{"formula": "La2Pd4Ga3Bi", "sg": "#115", "xc": "r2SCAN", "unscreened Drude plasma energy [eV]": 3.95, "minimum unscreened ħω_p over polarizations [eV]": 2.12, "ħω of the lowest plasmon [eV]": 12.51, "Q_LSP (−ε′/ε″) at 633 nm": 0.67, "solar absorptivity of the opaque material [%]": 37, "luminous transmittance T_lum for a 10 nm thin film [%]": 37}
{"formula": "Hf4CuSnC2", "sg": "#187", "xc": "r2SCAN", "unscreened Drude plasma energy [eV]": 3.72, "minimum unscreened ħω_p over polarizations [eV]": 2.51, "ħω of the lowest plasmon [eV]": 17.30, "solar absorptivity of the opaque material [%]": 45, "luminous transmittance T_lum for a 10 nm thin film [%]": 29, "spectral width of the indefinite-permittivity range [eV]": 0.00}
{"formula": "Ca2Pd4Ge3Bi", "sg": "P-4m2", "xc": "r2SCAN", "unscreened Drude plasma energy [eV]": 4.88, "minimum unscreened ħω_p over polarizations [eV]": 1.99, "ħω of the lowest plasmon [eV]": 12.56, "Q_LSP (−ε′/ε″) at 633 nm": 0.92, "solar absorptivity of the opaque material [%]": 33, "luminous transmittance T_lum for a 10 nm thin film [%]": 44}
{"formula": "PdHg4", "sg": "#229", "xc": "r2SCAN", "unscreened Drude plasma energy [eV]": 4.11, "ħω of the lowest plasmon [eV]": 8.65, "Q_LSP (−ε′/ε″) at 633 nm": 1.1, "solar absorptivity of the opaque material [%]": 34, "luminous transmittance T_lum for a 10 nm thin film [%]": 38, "average imaginary part of the interband relative permittivity (800–2500 nm)": 47}
{"formula": "CuAgZn6", "sg": "#123", "xc": "r2SCAN", "unscreened Drude plasma energy [eV]": 8.37, "minimum unscreened ħω_p over polarizations [eV]": 8.21, "ħω of the lowest plasmon [eV]": 12.42, "Q_LSP (−ε′/ε″) at 633 nm": 0.47, "solar absorptivity of the opaque material [%]": 25, "luminous transmittance T_lum for a 10 nm thin film [%]": 13}
{"formula": "Sr3In5", "sg": "#63", "xc": "r2SCAN", "unscreened Drude plasma energy [eV]": 2.54, "minimum unscreened ħω_p over polarizations [eV]": 1.82, "ħω of the lowest plasmon [eV]": 10.93, "solar absorptivity of the opaque material [%]": 43, "luminous transmittance T_lum for a 10 nm thin film [%]": 18, "spectral width of the indefinite-permittivity range [eV]": 0.00}
{"formula": "LaAu4Si2", "sg": "Cmmm", "xc": "r2SCAN", "unscreened Drude plasma energy [eV]": 5.39, "minimum unscreened ħω_p over polarizations [eV]": 5.22, "ħω of the lowest plasmon [eV]": 12.85, "Q_LSP (−ε′/ε″) at 633 nm": 0.14, "solar absorptivity of the opaque material [%]": 39, "luminous transmittance T_lum for a 10 nm thin film [%]": 28}
{"formula": "La5Pd2Pt5", "sg": "#12", "xc": "r2SCAN", "unscreened Drude plasma energy [eV]": 2.95, "minimum unscreened ħω_p over polarizations [eV]": 2.66, "ħω of the lowest plasmon [eV]": 11.09, "solar absorptivity of the opaque material [%]": 48, "luminous transmittance T_lum for a 10 nm thin film [%]": 30, "spectral width of the indefinite-permittivity range [eV]": 0.00}
{"formula": "Ba6In2NF", "sg": "Fm-3m", "xc": "r2SCAN+rVV10", "unscreened Drude plasma energy [eV]": 2.29, "ħω of the lowest plasmon [eV]": 6.60, "solar absorptivity of the opaque material [%]": 59, "luminous transmittance T_lum for a 10 nm thin film [%]": 45, "average imaginary part of the interband relative permittivity (800–2500 nm)": 11}
{"formula": "La2Ir4AlSi3", "sg": "#115", "xc": "r2SCAN", "unscreened Drude plasma energy [eV]": 3.90, "minimum unscreened ħω_p over polarizations [eV]": 2.81, "ħω of the lowest plasmon [eV]": 16.35, "solar absorptivity of the opaque material [%]": 46, "luminous transmittance T_lum for a 10 nm thin film [%]": 30, "spectral width of the indefinite-permittivity range [eV]": 0.00}
{"formula": "Mg5ZnIn", "sg": "#123", "xc": "r2SCAN", "unscreened Drude plasma energy [eV]": 7.07, "minimum unscreened ħω_p over polarizations [eV]": 6.97, "ħω of the lowest plasmon [eV]": 11.22, "Q_LSP (−ε′/ε″) at 633 nm": 1.5, "solar absorptivity of the opaque material [%]": 19, "luminous transmittance T_lum for a 10 nm thin film [%]": 19}
{"formula": "Ba8PdAu2N", "sg": "Cmmm", "xc": "r2SCAN", "unscreened Drude plasma energy [eV]": 1.56, "minimum unscreened ħω_p over polarizations [eV]": 1.50, "ħω of the lowest plasmon [eV]": 7.57, "Q_LSP (−ε′/ε″) at 633 nm": 0.39, "solar absorptivity of the opaque material [%]": 52, "luminous transmittance T_lum for a 10 nm thin film [%]": 56}
{"formula": "PdPtBi4", "sg": "#123", "xc": "r2SCAN+rVV10", "unscreened Drude plasma energy [eV]": 5.64, "minimum unscreened ħω_p over polarizations [eV]": 5.51, "ħω of the lowest plasmon [eV]": 14.34, "Q_LSP (−ε′/ε″) at 633 nm": 0.17, "solar absorptivity of the opaque material [%]": 32, "luminous transmittance T_lum for a 10 nm thin film [%]": 23}
{"formula": "Rh2Ir", "sg": "Immm", "xc": "r2SCAN", "unscreened Drude plasma energy [eV]": 8.51, "minimum unscreened ħω_p over polarizations [eV]": 8.14, "ħω of the lowest plasmon [eV]": 9.01, "Q_LSP (−ε′/ε″) at 633 nm": 0.92, "solar absorptivity of the opaque material [%]": 18, "luminous transmittance T_lum for a 10 nm thin film [%]": 9}
{"formula": "SrPt2ZnAl", "sg": "#119", "xc": "r2SCAN", "unscreened Drude plasma energy [eV]": 5.65, "minimum unscreened ħω_p over polarizations [eV]": 5.48, "ħω of the lowest plasmon [eV]": 12.79, "Q_LSP (−ε′/ε″) at 633 nm": 0.58, "solar absorptivity of the opaque material [%]": 35, "luminous transmittance T_lum for a 10 nm thin film [%]": 36}
{"formula": "Ca2CuAu3Ga4", "sg": "#115", "xc": "r2SCAN", "unscreened Drude plasma energy [eV]": 5.53, "minimum unscreened ħω_p over polarizations [eV]": 3.83, "ħω of the lowest plasmon [eV]": 11.83, "Q_LSP (−ε′/ε″) at 633 nm": 0.64, "solar absorptivity of the opaque material [%]": 28, "luminous transmittance T_lum for a 10 nm thin film [%]": 29}
{"formula": "HfNiCuSi2", "sg": "#119", "xc": "r2SCAN", "unscreened Drude plasma energy [eV]": 4.41, "minimum unscreened ħω_p over polarizations [eV]": 4.33, "ħω of the lowest plasmon [eV]": 19.21, "solar absorptivity of the opaque material [%]": 46, "luminous transmittance T_lum for a 10 nm thin film [%]": 24, "spectral width of the indefinite-permittivity range [eV]": 0.00}
{"formula": "NbNi6Al", "sg": "#123", "xc": "r2SCAN", "unscreened Drude plasma energy [eV]": 2.27, "minimum unscreened ħω_p over polarizations [eV]": 2.03, "ħω of the lowest plasmon [eV]": 16.56, "Q_LSP (−ε′/ε″) at 633 nm": 0.26, "solar absorptivity of the opaque material [%]": 36, "luminous transmittance T_lum for a 10 nm thin film [%]": 15}
{"formula": "La5SeS4", "sg": "#71", "xc": "r2SCAN+rVV10", "unscreened Drude plasma energy [eV]": 5.39, "minimum unscreened ħω_p over polarizations [eV]": 5.22, "ħω of the lowest plasmon [eV]": 11.75, "Q_LSP (−ε′/ε″) at 633 nm": 1.5, "solar absorptivity of the opaque material [%]": 38, "luminous transmittance T_lum for a 10 nm thin film [%]": 77}
{"formula": "Ca2NiGa7", "sg": "#115", "xc": "r2SCAN", "unscreened Drude plasma energy [eV]": 4.82, "minimum unscreened ħω_p over polarizations [eV]": 3.25, "ħω of the lowest plasmon [eV]": 13.77, "solar absorptivity of the opaque material [%]": 40, "luminous transmittance T_lum for a 10 nm thin film [%]": 16, "spectral width of the indefinite-permittivity range [eV]": 0.00}
{"formula": "RhPd3Si2", "sg": "#26", "xc": "r2SCAN", "unscreened Drude plasma energy [eV]": 3.37, "minimum unscreened ħω_p over polarizations [eV]": 2.40, "ħω of the lowest plasmon [eV]": 17.94, "solar absorptivity of the opaque material [%]": 46, "luminous transmittance T_lum for a 10 nm thin film [%]": 24, "spectral width of the indefinite-permittivity range [eV]": 0.00}
{"formula": "C14 ZrFe2", "sg": "P63/mmc", "xc": "r2SCAN", "unscreened Drude plasma energy [eV]": 3.18, "minimum unscreened ħω_p over polarizations [eV]": 2.92, "ħω of the lowest plasmon [eV]": 9.44, "solar absorptivity of the opaque material [%]": 41, "luminous transmittance T_lum for a 10 nm thin film [%]": 16, "spectral width of the indefinite-permittivity range [eV]": 0.00}
{"formula": "Sc3AsOS", "sg": "#11", "xc": "r2SCAN", "unscreened Drude plasma energy [eV]": 2.55, "minimum unscreened ħω_p over polarizations [eV]": 1.17, "ħω of the lowest plasmon [eV]": 16.84, "solar absorptivity of the opaque material [%]": 58, "luminous transmittance T_lum for a 10 nm thin film [%]": 59, "spectral width of the indefinite-permittivity range [eV]": 0.00}
{"formula": "Ca8N", "sg": "#225", "xc": "r2SCAN", "unscreened Drude plasma energy [eV]": 2.66, "ħω of the lowest plasmon [eV]": 8.87, "Q_LSP (−ε′/ε″) at 633 nm": 1.3, "solar absorptivity of the opaque material [%]": 37, "luminous transmittance T_lum for a 10 nm thin film [%]": 66, "average imaginary part of the interband relative permittivity (800–2500 nm)": 28}
{"formula": "ZrIn2Al", "sg": "#123", "xc": "r2SCAN", "unscreened Drude plasma energy [eV]": 5.82, "minimum unscreened ħω_p over polarizations [eV]": 5.54, "ħω of the lowest plasmon [eV]": 13.60, "solar absorptivity of the opaque material [%]": 38, "luminous transmittance T_lum for a 10 nm thin film [%]": 22, "spectral width of the indefinite-permittivity range [eV]": 0.00}
{"formula": "La2AgO2", "sg": "#139", "xc": "r2SCAN", "unscreened Drude plasma energy [eV]": 3.07, "minimum unscreened ħω_p over polarizations [eV]": 0.53, "ħω of the lowest plasmon [eV]": 1.52, "width of the transparent window on the high-energy side of the plasmon [eV]": 0.15, "solar absorptivity of the opaque material [%]": 64, "luminous transmittance T_lum for a 10 nm thin film [%]": 63}
{"formula": "Fe3Ni", "sg": "#123", "xc": "r2SCAN", "unscreened Drude plasma energy [eV]": 6.64, "minimum unscreened ħω_p over polarizations [eV]": 6.51, "ħω of the lowest plasmon [eV]": 15.52, "Q_LSP (−ε′/ε″) at 633 nm": 0.17, "solar absorptivity of the opaque material [%]": 35, "luminous transmittance T_lum for a 10 nm thin film [%]": 24}
{"formula": "TaNiRuRh", "sg": "#47", "xc": "r2SCAN", "unscreened Drude plasma energy [eV]": 5.09, "minimum unscreened ħω_p over polarizations [eV]": 4.28, "ħω of the lowest plasmon [eV]": 9.80, "solar absorptivity of the opaque material [%]": 38, "luminous transmittance T_lum for a 10 nm thin film [%]": 9, "spectral width of the indefinite-permittivity range [eV]": 0.00}
{"formula": "TiRhIrAl", "sg": "F-43m", "xc": "r2SCAN", "unscreened Drude plasma energy [eV]": 3.21, "ħω of the lowest plasmon [eV]": 19.61, "solar absorptivity of the opaque material [%]": 51, "luminous transmittance T_lum for a 10 nm thin film [%]": 23, "average imaginary part of the interband relative permittivity (800–2500 nm)": 21}
{"formula": "Ni7SbP2", "sg": "I4/mmm", "xc": "r2SCAN", "unscreened Drude plasma energy [eV]": 4.41, "minimum unscreened ħω_p over polarizations [eV]": 2.84, "ħω of the lowest plasmon [eV]": 21.26, "Q_LSP (−ε′/ε″) at 633 nm": 0.17, "solar absorptivity of the opaque material [%]": 41, "luminous transmittance T_lum for a 10 nm thin film [%]": 30}
{"formula": "HfRh", "sg": "Immm", "xc": "r2SCAN", "unscreened Drude plasma energy [eV]": 3.74, "minimum unscreened ħω_p over polarizations [eV]": 2.59, "ħω of the lowest plasmon [eV]": 12.92, "solar absorptivity of the opaque material [%]": 46, "luminous transmittance T_lum for a 10 nm thin film [%]": 24, "spectral width of the indefinite-permittivity range [eV]": 0.00}
{"formula": "YCo4Zn", "sg": "F-43m", "xc": "r2SCAN", "unscreened Drude plasma energy [eV]": 4.13, "ħω of the lowest plasmon [eV]": 14.63, "Q_LSP (−ε′/ε″) at 633 nm": 0.49, "solar absorptivity of the opaque material [%]": 36, "luminous transmittance T_lum for a 10 nm thin film [%]": 24, "average imaginary part of the interband relative permittivity (800–2500 nm)": 50}